When a C atom (in CH3; bonded to 3 H, and to 3 Mo of the surface; one of 2 alike) of the adsorbed product of the step AlMe2* → AlMe* + Me* (earlier: AlMe3 monomer dissociates at its bond to Me) on clean (110) surface of molybdenum (adsorbate coverage of 0.89 per nm²) is calculated with PBEsol ΔSCF on r2SCAN+rVV10 geometries (remark: not checked against measurements; the product may have lower forms), the C 1s binding energy plus the adsorbate-free surface's work function, minus the 1s binding energy of C bonded to 3 H and Al in gaseous AlMe3 is -0.50 eV.
When a C atom (bonded to H, C and N, and to Ru of the surface; one of 2 alike) of intact adsorbed 1,3-dimethylimidazol-2-ylidene on bare Ru(0001) (coverage 0.99 per nm²) is calculated with RPBE ΔSCF on r2SCAN+rVV10 geometries (remark: not checked against measurements), the core-level C 1s binding-energy shift (relative to C bonded to H, C and N in gaseous IMe, after adding the adsorbate-free surface's work function) is -0.65 eV.
When a P atom occupying a Si lattice site adjacent to a H interstitial defect in 4H-silicon carbide (4H polytype, charge 0, on the Si site with 4 C at 1.89 to 1.90 Å, atom: C with 1 P at 1.84 Å and 3 Si at 1.89 to 1.92 Å, 1.8 Å from the defect) is calculated with PBEsol ΔSCF on r2SCAN geometries (remark: such values missed their lab check), the carbon 1s core-electron binding energy minus its value at the same site in the defect-free lattice is 0.51 eV and the C 1s core-level shift with respect to the site-averaged pristine bulk value is 0.48 eV.
When a C atom (bonded to H and 2 C; one of 5 alike) of intact adsorbed aniline on bare monoclinic-phase ZrO₂ (1̄11) substrate (adsorbate coverage of 0.75 per nm²) is calculated with HSE06 ΔSCF on r2SCAN+rVV10 geometries (remark: not checked against measurements), the core-level C 1s binding-energy shift (relative to C bonded to H and 2 C in gaseous aniline, 1.39 and 1.39 Å from its heavy neighbours) is -0.04 eV.
When a C atom (in CO; bonded to O, and to Ni of the surface) of reacted Ni(CO)4 (split into C3NiO3 (on Ni and Si) and CO (on Ni)) on bare Pnma-NiSi(010) (shortest cell edge along b) (adsorbate coverage of 0.89 per nm²) is calculated with RPBE ΔSCF on r2SCAN+rVV10 geometries (remark: not checked against measurements; the thin slab distorts; the surface is metastable, as it has a lower form; other products may be lower), the binding-energy shift ΔE_b of the C 1s photoemission peak after adding the work function of the surface without adsorbates, taking C attached to O and Ni in gas-phase Ni(CO)₄ as zero is -3.11 eV.
We ran r2SCAN ΔSCF on r2SCAN+rVV10 geometries on a C atom (in a molecule with no bond to the surface; bonded to N and 2 C; C-N 1.36 Å, C-C 1.39 to 1.41 Å) of intact adsorbed benzotriazole on a-SiO₂ (4.1 OH/nm²) (adsorbate coverage of 0.69 per nm²) (remark: not checked against measurements; one small patch, and a learned potential made the glass; the surface is metastable, as it has a lower form) and found that its core-level C 1s binding-energy shift (relative to C bonded to N and 2 C in gaseous benzotriazole, 1.36, 1.39 and 1.41 Å from its heavy neighbours) is -0.24 eV, its initial-state part of the C 1s shift (relative to C bonded to N and 2 C in gaseous benzotriazole, 1.36, 1.39 and 1.41 Å from its heavy neighbours) is 0.52 eV and its final-state (screening) part of the C 1s shift (relative to C bonded to N and 2 C in gaseous benzotriazole, 1.36, 1.39 and 1.41 Å from its heavy neighbours) is -0.76 eV.
We ran r2SCAN ΔSCF on r2SCAN+rVV10 geometries on a C atom (bonded to 2 H and 2 C; one of 2 alike) of intact adsorbed (1,3-cyclohexadiene)(methylcyclopentadienyl)iridium on Ir(111)-(2×2) with 0.25 ML of O in fcc sites (adsorbate coverage of 0.98 per nm²) (remark: not checked against measurements; the hole is probably overscreened in this small cell) and found that its core-level C 1s binding-energy shift (relative to C bonded to 2 H and 2 C in gaseous Ir(MeCp)(chd), after adding the adsorbate-free surface's work function) is 0.31 eV and its final-state (screening) part of the C 1s shift (relative to C bonded to 2 H and 2 C in gaseous Ir(MeCp)(chd), after adding the adsorbate-free surface's work function) is -1.53 eV.
When a C atom occupying a N lattice site adjacent to a N vacancy in wurtzite aluminum nitride (charge +2, atom: C with 4 Al at 1.85 to 1.94 Å, part of the defect) is calculated with PBEsol ΔSCF on r2SCAN geometries (remark: such values missed their lab check), the C 1s core-level binding energy shift relative to substitutional C on the N site in charge state -1 is 1.89 eV.
When a C atom (in CH3; bonded to 3 H, and to Si and Ti of the surface) of reacted GaMe3 (split into C2H6Ga (on Si and Ti) and CH3 (on Si and Ti)) on bare C54-TiSi2(001) (coverage 0.64 per nm²) is calculated with RPBE ΔSCF on r2SCAN+rVV10 geometries (remark: not checked against measurements; the thin slab distorts; the surface is metastable, as it has a lower form; other products may be lower), the C 1s CLS (ref.: C bonded to 3 H and Ga in GaMe3 gas, WF of adsorbate-free surface added) is -1.49 eV.
When a C atom (bonded to 3 Si at 1.79 to 1.80 Å; 0.0 Å from the defect's centre; 0.7 Å into the 4H-SiC from the interface) at a C dangling bond (backed by three Si) (charge -1; 0.7 Å into the 4H-SiC from the interface) in a stack of nitrided SiO₂ on the (112̄0) face of 4H-SiC is calculated with r2SCAN ΔSCF on HSE06 geometries (remark: atoms' shifts narrowly missed their lab check; one small model of the interface), the C 1s CLS vs. the mean BE inside defect-free 4H-SiC is -2.01 eV.
When a N interstitial defect in cubic diamond (carbon) (charge -1, atom: C with 1 N at 1.27 Å and 2 C at 1.40 Å, 1.3 Å from the defect) is calculated with PBEsol ΔSCF on r2SCAN geometries (remark: such values missed their lab check), the binding-energy shift of the C 1s photoemission peak from its position in the defect-free material is -5.14 eV.
When a C atom (bonded to H, 2 C and Ru; one of 4 alike) of intact adsorbed tricarbonyl(1,3-cyclohexadiene)ruthenium on OH-terminated m-HfO₂(1̄11) (terminal OH: 2.3 nm⁻², bridging OH: 2.3 nm⁻²) (adsorbate coverage of 0.76 per nm²) is calculated with PBEsol ΔSCF on r2SCAN+rVV10 geometries (remark: not checked against measurements), the core-level C 1s binding-energy shift (relative to C bonded to H, 2 C and Ru in gaseous Ru(chd)(CO)3, 1.43, 1.51 and 2.22 Å from its heavy neighbours) is -0.25 eV.
When a C atom (bonded to H, 2 C and Ru; one of 3 alike) of intact adsorbed (2,4-dimethylpentadienyl)(ethylcyclopentadienyl)ruthenium on clean (110) surface of tungsten (adsorbate coverage of 0.88 per nm²) is calculated with PBEsol ΔSCF on r2SCAN+rVV10 geometries (remark: not checked against measurements; partly dissociated, with a bond stretched by over 18%), the core-level C 1s binding-energy shift (relative to C bonded to H, 2 C and Ru in gaseous Ru(EtCp)(dmpd), 1.43, 1.43 and 2.22 Å from its heavy neighbours, after adding the adsorbate-free surface's work function) is -0.25 eV.
When a C atom (bonded to H and 2 C) of intact adsorbed acetylacetone (enol) on clean (111) surface of copper (adsorbate coverage of 1.14 per nm²) is calculated with PBEsol ΔSCF on r2SCAN+rVV10 geometries (remark: not checked against measurements), the core-level C 1s binding-energy shift (relative to C bonded to H and 2 C in gaseous Hacac, after adding the adsorbate-free surface's work function) is -0.98 eV.
We ran RPBE ΔSCF on r2SCAN+rVV10 geometries on a C atom (bonded to O and Co, and to Ni of the surface) of intact adsorbed Co(CO)3(NO) on clean NiAl(110) slab (adsorbate coverage of 1.08 per nm²) (remark: not checked against measurements) and found that its binding-energy shift ΔE_b of the C 1s photoemission peak after adding the work function of the surface without adsorbates, taking C attached to O and Co in gas-phase Co(CO)₃(NO) as zero is -3.25 eV.
When a C atom (in C8H27MoN4; bonded to 3 H and N; one of 8 alike) of reacted Mo(NMe2)4 (turned into C8H27MoN4 (with H3 from the slab, on O)) on TiN(111) slab capped by a complete O plane in place of the next N plane, with one O–H bond per three capping O atoms (adsorbate coverage of 1.08 per nm²) is calculated with RPBE ΔSCF on r2SCAN+rVV10 geometries (remark: not checked against measurements; an idealized termination; other products may be lower; the hole is probably overscreened in this small cell), the core-level C 1s binding-energy shift (relative to C bonded to 3 H and N in gaseous Mo(NMe2)4, after adding the adsorbate-free surface's work function) is -0.81 eV.
We ran PBEsol ΔSCF on r2SCAN+rVV10 geometries on a C atom (in C6H15O3Si; bonded to 2 H, O and C; one of 3 alike) of reacted Si(OEt)4 (split into C6H15O3Si (on O and Zn) and C2H5O (on Zn)) on bare amorphous InGaZnO₄ substrate (adsorbate coverage of 0.86 per nm²) (remark: not checked against measurements; one small patch, and a learned potential made the glass; other products may be lower) and found that its core-level C 1s binding-energy shift (relative to C bonded to 2 H, O and C in gaseous Si(OEt)4) is 0.43 eV.
When a C atom (bonded to H and 2 O) of intact adsorbed HCOOH on amorphous Al₂O₃ surface at a coverage of 7.2 F atoms per nm² (adsorbate coverage of 0.90 per nm²) is calculated with HSE06 ΔSCF on r2SCAN+rVV10 geometries (remark: not checked against measurements; one small patch, and a learned potential made the glass; the surface is metastable, as it has a lower form; less sure, as electrons probably drifted into a level that the hole pulls down), the C 1s BE relative to that of C coordinated to H and 2 O in HCOOH vapor is 1.14 eV.
When a C atom (in C2H6Si; bonded to 3 H and Si; one of 2 alike) of reacted SiMe2Cl2 (split into C2H6Si (on Ru) and 2 × Cl (on Al and Ru)) on clean RuAl(110) slab (adsorbate coverage of 1.00 per nm²) is calculated with PBEsol ΔSCF on r2SCAN+rVV10 geometries (remark: not checked against measurements; other products may be lower), the core-level C 1s binding-energy shift (relative to C bonded to 3 H and Si in gaseous SiMe2Cl2, after adding the adsorbate-free surface's work function) is -2.26 eV.
We ran HSE06 ΔSCF on r2SCAN+rVV10 geometries on a C atom (bonded to 3 H and F) of intact adsorbed CH3F on clean Si(100)-p(2×2) surface with asymmetric dimers (adsorbate coverage of 0.85 per nm²) (remark: not checked against measurements; less sure, as electrons probably drifted into a level that the hole pulls down) and found that its C 1s core-level shift (CLS) referenced to C coordinated by 3 H and F in gas-phase CH₃F is -1.02 eV.
We ran r2SCAN ΔSCF on r2SCAN+rVV10 geometries on a C atom (bonded to 2 H, and to N of the surface) of intact adsorbed CH2 on β-Si₃N₄(0001) surface with 6.0 NH₂ and 6.0 NH groups per nm² (adsorbate coverage of 0.67 per nm²) (remark: not checked against measurements; at best metastable, as a reacted form is lower) and found that its C 1s chemical shift referenced to the carbon atom bonded to 4 H in the free CH₄ molecule is -3.79 eV, its initial-state contribution to the C 1s core-level shift relative to C bonded to 4 H in gas-phase CH₄ is -1.47 eV and its C 1s core-level shift minus its initial-state part, relative to C bonded to 4 H in gas-phase CH₄ is -2.32 eV.
We ran r2SCAN ΔSCF on r2SCAN+rVV10 geometries on a C atom (in CO; bonded to O, and to Co of the surface) of reacted Co(CO)3(NO) (split into C2CoNO3 (on Co and Si) and CO (on Co)) on adsorbate-free (111) surface of CoSi₂ with Si/Co/Si as its top three atomic layers (adsorbate coverage of 0.91 per nm²) (remark: not checked against measurements; other products may be lower) and found that its binding-energy shift ΔE_b of the C 1s photoemission peak after adding the work function of the surface without adsorbates, taking C attached to O and Co in gas-phase Co(CO)₃(NO) as zero is -2.59 eV, its initial-state part of the C 1s shift (relative to C bonded to O and Co in gaseous Co(CO)3(NO), after adding the adsorbate-free surface's work function) is 0.46 eV and its final-state (screening) part of the C 1s shift (relative to C bonded to O and Co in gaseous Co(CO)3(NO), after adding the adsorbate-free surface's work function) is -3.05 eV.
When a C atom (in C2H6Al; bonded to 3 H and Al, and to Si of the surface) of reacted AlMe3 (split into C2H6Al (on Ge and Si) and CH3 (on Si)) on bare Si0.5Ge0.5(100), with buckled dimers (p(2×2)) (coverage 0.82 per nm²) is calculated with r2SCAN ΔSCF on r2SCAN+rVV10 geometries (remark: not checked against measurements; one random arrangement of the alloy; other products may be lower), the C 1s core-level shift (CLS) referenced to C coordinated by 3 H and Al in the free AlMe3 molecule is 0.54 eV, the ΔBE_initial(C 1s) vs. C bonded to 3 H and Al in AlMe3(g) is 2.92 eV and the final-state (screening) part of the C 1s shift (relative to C bonded to 3 H and Al in gaseous AlMe3) is -2.38 eV.
We ran r2SCAN ΔSCF on r2SCAN+rVV10 geometries on a C atom (in C6H18HfN3; bonded to 3 H and N; one of 6 alike) of the adsorbed product of the step Hf(NMe2)4 → Hf(NMe2)3* + NMe2* on clean Ge(100)-p(2×2) surface with asymmetric dimers (adsorbate coverage of 0.78 per nm²) (remark: not checked against measurements; the product may have lower forms) and found that its C 1s ΔBE (ref.: C bound to 3 H and 1 N in gaseous Hf[N(CH3)2]4) is -0.36 eV, its initial-state (IS) shift of the C 1s core-electron binding energy from that of C attached to 3 H and N in gaseous Hf[N(CH₃)₂]₄ is 1.44 eV and its final-state contribution to the C 1s binding energy shift relative to C bonded to 3 H and N in gas-phase Hf(NMe2)4 is -1.80 eV.